Calculated properties

crystal; symmetry; system; method; remark; result
MgZr3N (110) surface; Pm-3m; -; r2SCAN; -; surface energy 2.05 J/m²
KCa2Y2ZrSb2Te2Br; P4/nmm; -; LDA; -; magnetic moment 0.00 μB per atom
Nd2Si2O7; P-1; -; HSE06; -; formation energy -3.30 eV per atom
Y5ZnSn3; P6_3/mcm; -; r2SCAN; -; mean energy of a set of vacancies 1.19 eV
WB3; P-3m1; -; r2SCAN; -; volume 8.7 Å³ per atom
Fe3CuAl4; P4/mmm; -; r2SCAN; -; "density 5.66 g/cm³; energy above competing phases 13 meV/atom; cohesive energy 4.27 eV/atom; states at Fermi level 0.43 per eV per atom"
Ho5Ir4Si10; P4/mbm; -; r2SCAN; -; "density 9.30 g/cm³; energy above competing phases 20 meV/atom; states at Fermi level 0.35 per eV per atom"
Y3Ni2RhSb3; Imm2; -; r2SCAN; -; formation energy -1.01 eV per atom
Tc3Co; R-3m; -; r2SCAN; -; "density 11.12 g/cm³; energy above competing phases 27 meV/atom; cohesive energy 5.85 eV/atom; states at Fermi level 0.91 per eV per atom"
NaSr4SiS4; Pban; -; HSE06; -; "theoretical least direct gap 1.76 eV; theoretical band gap with spin-orbit coupling 1.53 eV"
Ge2SiO6; Ibam; (100) surface; r2SCAN; -; surface energy 1.18 J/m²
Na2BaMg(PO4)2; P-3; -; HSE06; -; theoretical band gap 7.09 eV
Sc11Ti13N22; C2/m; -; r2SCAN; -; "density 4.79 g/cm³; energy above competing phases 11 meV/atom; cohesive energy 6.58 eV/atom; states at Fermi level 0.24 per eV per atom"
Cu3VSe4; Fmm2; -; r2SCAN; -; "density 5.50 g/cm³; energy above competing phases 70 meV/atom; cohesive energy 3.82 eV/atom"
La3Fe2Sb6; P21/m; (021) surface; r2SCAN; -; surface energy 0.73 J/m²
ordered Sn0.125Ge0.875; P-43m; In dopant on a Ge site (In(Ge)); a hydrogen-like model (on r2SCAN's band mass); a hydrogen-like estimate; "defect's deepest level, from the nearer band edge 0.03 eV; In's acceptor level above the valence-band top 0.03 eV"
delafossite AgRhO2; R-3m; -; HSE06; -; "theoretical least direct gap 2.52 eV; density 7.95 g/cm³; energy above competing phases -78 meV/atom"
Cu2SiSe2S; Cc; -; r2SCAN; -; volume 19.4 Å³ per atom
CaSn3; Pm-3m; -; PBEsol; -; bulk modulus 51 GPa
Lu3NSe3; Pnma; -; a learned potential, on a structure that the potential relaxed and DFT didn't; -; "volume by a learned potential, on a structure that it relaxed and DFT didn't 21.55 Å³ per atom; formation energy by a learned potential, on a structure that it relaxed and DFT didn't -2.057 eV per atom; energy above rivals by a learned potential, on a structure that it relaxed and DFT didn't 50 meV per atom"
GaGeH3CO3; R-3; -; r2SCAN+D4; -; "shear modulus 20 GPa; Young's modulus 50 GPa"
Ag2ZnSnTe4; I-4; neutral Te vacancy, Te-rich; HSE06+D3; -; formation energy 1.89 eV
Ge2Si (001) surface; Imma; -; the study of adsorption in HSE06+D4 (starting from r2SCAN's structures); -; adsorption energy of S by HSE06+D4 -0.83 eV
La3Y5Mg4Te4Se12; Pm; Ca dopant on an Y site (Ca(Y)); the study of a defect (r2SCAN, against HSE06's band edges, with one trapped carrier's self-interaction removed); -; defect's formation energy in mid-gap, under the growth that favours it 0.40 eV
Ti4SnSb3; P6_3/mmc; O at an interstitial site (O(i)); r2SCAN; -; "binding energy of one added O atom 2.81 eV; volume that one added O atom takes up 3.1 Å³; change of the cell's net moment with one O atom added 0.14 μB"
NaMg4Nb4WRu2; P4/mmm; -; r2SCAN; -; "mean surface energy of the equilibrium shape 0.85 J/m²; share of the equilibrium shape on its main form of face 65 %; flatness of the equilibrium shape 3.53; elongation of the equilibrium shape 1; sphericity of the equilibrium shape 0.70; formation energy of a 5 nm particle 0.057 eV per atom"
Mo2Tc2C3; P6_3/mmc; -; PBEsol; -; "shear modulus 236 GPa; Young's modulus 583 GPa"
Hf2Zr2Hg2C3; P-3m1; -; r2SCAN; -; formation energy -0.81 eV per atom
Li4Sr3Si2N6; C2/m; (201) surface; r2SCAN; -; surface energy 0.52 J/m²
Li2Be7Nb2O11; R3m; -; r2SCAN; -; "shear modulus 141 GPa; Young's modulus 342 GPa"
La3CuO6; P2/m; -; r2SCAN+U+rVV10; -; "density 6.51 g/cm³; energy above competing phases 10 meV/atom"
Hf5Ti2Sn2N6; P-6m2; -; r2SCAN; -; formation energy -1.54 eV per atom